[PBE+D3] orthorhombic CuSe (Pmmn), two-dimensional crystal, 3 layers thick: density of electronic states g(E) within roughly 0.2 eV on either side of the Fermi level = 0.431 states/eV per atom
[PBE] tetragonal Hf2TaNbC4 (P4/mmm), (110) surface plane, d_slab = 11.4 Å (remark: doubtful): density of electronic states g(E) within roughly 0.2 eV on either side of the Fermi level = 0.291 states/eV per atom
[r2SCAN] tetragonal Ba2IrO4 (I4/mmm): density of electronic states g(E) within roughly 0.2 eV on either side of the Fermi level = 0.465 states/eV per atom
[PBE] Cu, (001) film, about 7 Å thick, with Sn for the outermost Cu: density of electronic states g(E) within roughly 0.2 eV on either side of the Fermi level = 0.283 states/eV per atom